First-principles data

* β-Si3N4 (0001) surface with NH2 and NH densities of 6.0 and 6.0 nm⁻², respectively, reaction N-H* + Sb(NMe2)3 → N-Sb(NMe2)2* + HNMe2 (first ligand exchange), surface cell area 1.50 nm²: r2SCAN+rVV10 length of the new Sb-N bond in the product 2.02 Å